Calculated properties

Compound & Symmetry & Case & Functional & Remark & Result & experiment \\
\hline
Ba2PNbO6 & P4/mmm & on the lattice of Ba2AsNbO6 & DFT-PBE & - & density of states within about 0.2 eV of the Fermi energy 0.059 states/eV per atom & - \\
WZrS$_4$ (tungsten zirconium sulfide) & - & nanosheet & vdW-DF-cx & - & density of states within about 0.2 eV of the Fermi energy 0.572 states/eV per atom & - \\
rhombohedral ZrSiCSn & #160 & cell parameters taken from PbSiCSn & rev-vdW-DF2 & - & density of states within about 0.2 eV of the Fermi energy 0.816 states/eV per atom; average Fermi velocity 2.576 10⁵ m/s & - \\
tetragonal ZnPb$_2$S$_2$Te & #107 & - & DFT-PBE & - & density of states within about 0.2 eV of the Fermi energy 0.200 states/eV per atom & - \\
trigonal MoSiC$_2$ & #156 & +2% (10-10) biaxial strain & DFT-r2SCAN & doubtful: the average over energy may be far from the value at the Fermi level itself, and can even change the other way & density of states within about 0.2 eV of the Fermi energy 0.282 states/eV per atom & - \\
cubic palladium (Pd) & #225 & - & LAK & - & density of states within about 0.2 eV of the Fermi energy 2.195 states/eV per atom; average Fermi velocity 2.592 10⁵ m/s; modulus of rigidity (Hill average) 27.64 GPa; Young's modulus (Voigt–Reuss–Hill average) 77.42 GPa; single-crystal elastic constant C11 145.9 GPa; single-crystal elastic constant C12 122.0 GPa & shear modulus = 43.6 GPa (fcc, 298 K, annealed), Young's modulus = 121 GPa (fcc, 293 K, dynamic), C11 = 234.1 GPa, C12 = 177.1 GPa (single crystal, 293 K, ultrasonic) \\
monoclinic RuNi$_3$N (ruthenium nickel nitride) & #12 & - & r²SCAN+rVV10 & - & density of states within about 0.2 eV of the Fermi energy 0.718 states/eV per atom & - \\
TiW3 & P2/m & - & DFT-PBE & - & density of states within about 0.2 eV of the Fermi energy 0.854 states/eV per atom & - \\
monoclinic PtMoS$_4$ (platinum molybdenum sulfide) & #10 & at a pressure of 2 GPa & rev-vdW-DF2 & - & density of states within about 0.2 eV of the Fermi energy 0.560 states/eV per atom & - \\
tetragonal HoAgS$_2$ (holmium silver sulfide) & #141 & cell parameters taken from HoAgSe$_2$ & DFT-PBEsol & doubtful & density of states within about 0.2 eV of the Fermi energy 0.707 states/eV per atom; electron spin polarization in an energy window around E$_F$ -79.74 % & - \\
dhcp Fe & P63/mmc & - & DFT-PBEsol & doubtful & density of states within about 0.2 eV of the Fermi energy 1.637 states/eV per atom; average Fermi velocity 2.653 10⁵ m/s & - \\
tetragonal Al$_2$NP & #115 & cell parameters taken from Ga$_2$NP & DFT-PBEsol & doubtful & density of states within about 0.2 eV of the Fermi energy 0.092 states/eV per atom & - \\
TiMoSe3Te & P3m1 & - & DFT-PBE & - & density of states within about 0.2 eV of the Fermi energy 0.308 states/eV per atom & - \\
δ-titanium hydride & #225 & - & DFT-r2SCAN & - & density of states within about 0.2 eV of the Fermi energy 0.549 states/eV per atom; average Fermi velocity 1.991 10⁵ m/s & - \\
MnNi2SnS6 & Cm & +3% biaxial strain in the (001) plane & rev-vdW-DF2 & - & density of states within about 0.2 eV of the Fermi energy 0.537 states/eV per atom; strain energy E$_s$ 15.32 meV atom⁻¹; mean in-plane stress σ$_∥$ (positive = tensile) 4.712 GPa & - \\
fcc copper & - & - & LDA (VWN) & - & density of states within about 0.2 eV of the Fermi energy 0.296 states/eV per atom; average Fermi velocity 11.00 10⁵ m/s & - \\